{"compound": "low quartz (silica)", "system": "Zr_Si–C_Si center, charge -1, spin 1/2, about C1 symmetry, nucleus: Si with 4 O at 1.60 to 1.62 Å, 2.54 Å from the atom with the most spin", "method": "r2SCAN on HSE06 geometries", "remark": "a lower, rearranged state exists", "local spin population from Voronoi analysis [electrons]": 0.003}
{"compound": "ordered Hf0.5Zr0.5O2", "space_group": "Pc", "system": "W_Hf–Ga_Hf center, polar orthorhombic phase, Hf and Zr in alternate (001) planes, charge 0, spin 1/2, about C1 symmetry, nucleus: W with 7 O at 1.89 to 2.28 Å, part of the defect and with the most spin", "method": "PBEsol on HSE06 geometries", "local spin population from Voronoi analysis [electrons]": 0.677}
{"compound": "monoclinic hafnium oxide", "space_group": "P21/c", "system": "S_O–S_O center, charge -1, spin 1/2, on the O site with 3 Hf at a mean 2.08 Å and the O site with 3 Hf at a mean 2.08 Å, about C1 symmetry, nucleus: Hf with 7 O at 2.04 to 2.28 Å, 3.35 Å from the atom with the most spin", "method": "PBEsol on HSE06 geometries", "local spin population from Voronoi analysis [electrons]": 0.064}
{"compound": "wurtzite aluminum nitride", "space_group": "P63mc", "system": "W_Al center, charge -1, spin 2, about Cs symmetry, nucleus: Al with 4 N at 1.85 to 1.90 Å, 3.17 Å from the atom with the most spin, mean of 2 alike", "method": "r2SCAN on HSE06 geometries", "remark": "sensitive to the k-mesh", "local spin population from Voronoi analysis [electrons]": 0.024}
{"compound": "cubic Y2O3", "space_group": "Ia-3", "system": "Ge on Y's site next to N on O's site, charge +1, spin 1/2, on the Y site with 6 O at a mean 2.28 Å, about C1 symmetry, nucleus: Y with 5 O at 2.18 to 2.34 Å and 1 N at 2.61 Å, 2.61 Å from the atom with the most spin", "method": "DFT-HSE06", "local spin population from Voronoi analysis [electrons]": 0.012, "l = 1 component of the spin population in the atom's PAW sphere [electrons]": 0.010, "d-projected spin magnetization within the atom's PAW sphere [electrons]": 0.006, "f-electron spin density integrated over the atomic PAW sphere [electrons]": 0.004}
{"compound": "disilicon dinitride oxide (Si2N2O)", "space_group": "Cmc21", "system": "C_N–C_N center, charge -1, spin 1/2, about C1 symmetry, nucleus: Si with 1 O at 1.64 Å, 2 N at 1.74 to 1.75 Å and 1 C at 1.76 Å, 4.47 Å from the atom with the most spin", "method": "DFT-HSE06", "local spin population from Voronoi analysis [electrons]": 0.017, "integrated s spin density inside the atomic PAW sphere [electrons]": 0.002, "l = 1 component of the spin population in the atom's PAW sphere [electrons]": 0.005, "d-projected spin magnetization within the atom's PAW sphere [electrons]": 0.005}
{"compound": "3C-silicon carbide", "space_group": "F-43m", "system": "Rh_Si center, 3C polytype, charge -1, spin 1, about Cs symmetry, nucleus: C with 4 Si at 1.87 to 1.89 Å, 4.78 Å from the atom with the most spin, mean of 4 alike", "method": "r2SCAN on HSE06 geometries", "remark": "the ground state is unsure", "local spin population from Voronoi analysis [electrons]": 0.019}
{"compound": "diamond cubic silicon", "system": "Te_Si–Sb_Si center, charge 0, spin 1/2, about C3v symmetry, nucleus: Si with 4 Si at 2.36 Å, 4.48 Å from the atom with the most spin, mean of 3 alike", "method": "PBEsol on HSE06 geometries", "remark": "the cell is far too small for this state", "local spin population from Voronoi analysis [electrons]": 0.003}
{"compound": "zincblende gallium arsenide", "space_group": "F-43m", "system": "V_As–Ga_As center, charge +2, spin 1/2, about Cs symmetry, nucleus: As with 4 Ga at 2.43 to 2.46 Å, 4.02 Å from the atom with the most spin, mean of 2 alike", "method": "r2SCAN on HSE06 geometries", "remark": "probably depends on the cell's size", "local spin population from Voronoi analysis [electrons]": 0.022}
{"compound": "α-alumina", "system": "Cu_i–N_O center, charge +2, spin 1, about C1 symmetry, nucleus: O with 4 Al at 1.90 to 2.09 Å and 1 Cu at 1.94 Å, 1.94 Å from the atom with the most spin, mean of 2 alike", "method": "r2SCAN on HSE06 geometries", "local spin population from Voronoi analysis [electrons]": 0.142}
{"compound": "cassiterite (tin dioxide)", "system": "Cd_Sn center, charge -1, spin 1/2, about C2h symmetry, nucleus: Sn with 6 O at 2.04 to 2.07 Å, 2.04 Å from the atom with the most spin, mean of 2 alike", "method": "DD-PBE0 on HSE06 geometries", "local spin population from Voronoi analysis [electrons]": -0.001}
{"compound": "bixbyite indium oxide", "space_group": "Ia-3", "system": "Sn_In–C_O center, charge 0, spin 1/2, on the In site with 6 O at a mean 2.18 Å, about C1 symmetry, nucleus: Sn with 5 O at 2.09 to 2.16 Å and 1 C at 2.12 Å, part of the defect, 2.12 Å from the atom with the most spin", "method": "DFT-HSE06", "local spin population from Voronoi analysis [electrons]": -0.001, "integrated s spin density inside the atomic PAW sphere [electrons]": -0.011, "l = 1 component of the spin population in the atom's PAW sphere [electrons]": -0.004, "d-projected spin magnetization within the atom's PAW sphere [electrons]": 0.005, "f-electron spin density integrated over the atomic PAW sphere [electrons]": 0.004}
{"compound": "zincblende Si0.5Ge0.5", "space_group": "F-43m", "system": "Cd_Si center, an ordered alloy, charge 0, spin 1, about C3v symmetry, nucleus: Cd with 4 Ge at 2.50 to 2.60 Å, part of the defect, 2.6 Å from the atom with the most spin", "method": "r2SCAN on HSE06 geometries", "remark": "the ground state is unsure; probably depends on the cell's size", "local spin population from Voronoi analysis [electrons]": 0.171}
{"compound": "m-zirconia", "system": "Ta_Zr–C_O center, charge 0, spin 1/2, on the O site with 4 Zr at a mean 2.21 Å, about C1 symmetry, nucleus: Zr with 6 O at 2.04 to 2.31 Å and 1 C at 2.25 Å, 2.25 Å from the atom with the most spin", "method": "DFT-HSE06", "remark": "this charge is never the stable one", "local spin population from Voronoi analysis [electrons]": 0.028, "integrated s spin density inside the atomic PAW sphere [electrons]": 0.005, "l = 1 component of the spin population in the atom's PAW sphere [electrons]": 0.003, "d-projected spin magnetization within the atom's PAW sphere [electrons]": 0.012, "f-electron spin density integrated over the atomic PAW sphere [electrons]": 0.001}
{"compound": "beta-Si3N4", "space_group": "P63/m", "system": "vanadium (V, which isn't a vacancy) on Si's site, charge -1, spin 1, about Cs symmetry, nucleus: Si with 4 N at 1.67 to 1.75 Å, 2.96 Å from the atom with the most spin, mean of 2 alike", "method": "DD-PBE0 on HSE06 geometries", "local spin population from Voronoi analysis [electrons]": 0.008}
{"compound": "A-lanthanum oxide", "system": "N_O–N_O center, charge +2, spin 1, on the O site with 6 La at a mean 2.73 Å and the O site with 4 La at a mean 2.39 Å, about Cs symmetry, nucleus: La with 5 O at 2.28 to 2.66 Å and 2 N at 2.47 to 3.04 Å, 3.04 Å from the atom with the most spin, mean of 2 alike", "method": "r2SCAN on HSE06 geometries", "local spin population from Voronoi analysis [electrons]": 0.053}
{"compound": "C", "space_group": "Fd-3m", "system": "Mn on C's site, charge 0, spin 1/2, about D2d symmetry, nucleus: Mn with 12 C at 1.76 to 2.57 Å, part of the defect and with the most spin", "method": "DD-PBE0 on HSE06 geometries", "local spin population from Voronoi analysis [electrons]": 1.041}
{"compound": "magnesium oxide (MgO)", "space_group": "Fm-3m", "system": "Ti_Mg–Sc_Mg center, charge 0, spin 3/2, about C2v symmetry, nucleus: Ti with 6 O at 2.17 to 2.23 Å, part of the defect and with the most spin", "method": "DD-PBE0 on HSE06 geometries", "local spin population from Voronoi analysis [electrons]": 1.976}
{"compound": "zincblende indium phosphide", "system": "In_P center, charge +3, spin 1/2, about Cs symmetry, nucleus: In with 3 In at 2.87 to 3.06 Å and 2 P at 3.00 to 3.30 Å, part of the defect and with the most spin", "method": "DFT-HSE06", "remark": "this charge is never the stable one", "local spin population from Voronoi analysis [electrons]": 0.273, "integrated s spin density inside the atomic PAW sphere [electrons]": -0.006, "l = 1 component of the spin population in the atom's PAW sphere [electrons]": 0.250, "d-projected spin magnetization within the atom's PAW sphere [electrons]": 0.010}
{"compound": "h-boron nitride", "space_group": "P63/mmc", "system": "Si_B–Mg_B center, at the measured lattice, charge +1, spin 1/2, about C1 symmetry, nucleus: Si with 4 N at 1.63 to 1.99 Å, part of the defect, 4.05 Å from the atom with the most spin", "method": "r2SCAN on HSE06 geometries", "local spin population from Voronoi analysis [electrons]": 0.010}
{"compound": "hafnium silicate (HfSiO4)", "space_group": "I41/amd", "system": "V_Hf–Ti_Hf center, charge -1, spin 1/2, about C1 symmetry, nucleus: Hf with 8 O at 1.97 to 2.36 Å, 2.36 Å from the atom with the most spin", "method": "PBEsol on HSE06 geometries", "remark": "this charge is never the stable one", "local spin population from Voronoi analysis [electrons]": -0.007}
{"compound": "germanium-I", "system": "C_i center, at the measured lattice, charge +1, spin 1/2, about C2v symmetry, nucleus: Ge with 4 Ge at 2.44 to 2.45 Å, 7.31 Å from the atom with the most spin, mean of 4 alike", "method": "DD-PBE0 on HSE06 geometries", "local spin population from Voronoi analysis [electrons]": 0.005}
{"compound": "zincblende gallium phosphide", "system": "Si_Ga–O_P center, charge -1, spin 1/2, about C1 symmetry, nucleus: P with 4 Ga at 2.35 to 2.57 Å, 5.22 Å from the atom with the most spin", "method": "r2SCAN on HSE06 geometries", "remark": "this charge is never the stable one", "local spin population from Voronoi analysis [electrons]": 0.057}